According to DFT-r2SCAN, CuS3O9 [Cc] has a hole effective mass at 10° from the c* axis of 30 m0. At the DFT-r2SCAN level, LaCoNi2 [R3m] shows an ε″ (interband, 3 eV) of 14 and an ε″ (interband, 5 eV) of 6.1. According to r2SCAN+rVV10, PaBaRbSe4 [I4mm] has a hole eff. mass (ab plane) of 0.97 m0 and a mh* (∥ c) of 0.52 m0. According to DFT-r2SCAN, Mo2Ti2C3 [C2/m] has a DOS(EF) of 0.45 per eV per atom. At the r2SCAN shifted to the HSE06 gap level, AuTaS3 [Pnma] shows a na(589 nm) of 2.93, a b-axis refractive index at 589 nm of 3.16 and an index of refraction along c at a wavelength of 589 nm of 3.59. According to DFT-HSE06, Li2BaV2O7 [R32] has a calculated band-gap energy of 5.11 eV. At the DFT-r2SCAN level, Al6GaPdBa2 [R-3m] shows a spectral reflectance R(λ) at 450 nm of 63 %, a spectral reflectance R(λ) at 550 nm of 60 %, a spectral reflectance R(λ) at 633 nm of 55 % and a spectral reflectance R(λ) at 650 nm of 54 %. At the DFT-r2SCAN level, La2Ir4GaAs3 [P-4m2] shows a shear elastic modulus of 59.5 GPa, an E-modulus of 159 GPa, a transverse contraction ratio of 0.34, a D_calc of 12 g cm⁻³, a modulus of hydrostatic compression of 163 GPa and a universal anisotropy index A^U of 0.20.